Mg$_3$Cu$_3$S$_4$Te$_2$ [P3m1], at 1 GPa
functional: GGA-PBEsol
remark: without LO-TO splitting
ω$_{max}$(Γ): 410 cm^-1